Calculated properties

compound  symmetry  system  method  E<sub>surf</sub> [J/m²]
(100)-oriented orthorhombic IrNiMg surface  #74  -  DFT (r2SCAN)  1.97
(11-20)-oriented hexagonal MoBa<sub>3</sub>N<sub>3</sub> surface  #176  -  DFT (r2SCAN)  0.64
(0001)-oriented V<sub>2</sub>CAs MAX phase surface  -  -  DFT (r2SCAN)  1.52
(210)-oriented cubic BiAuPd<sub>2</sub> surface  #225  -  r²SCAN+rVV10  1.21
(001)-oriented orthorhombic Bi<sub>3</sub>GeS<sub>6</sub> surface  #36  -  r²SCAN+rVV10  0.26
LaTiSbO6  P312  (10-11) surface  DFT (r2SCAN)  0.98
(010)-oriented orthorhombic Ce<sub>3</sub>SiS<sub>2</sub> surface  #71  -  r²SCAN+rVV10  0.86
TaS3  C2/m  (100) surface  DFT (r2SCAN)  0.04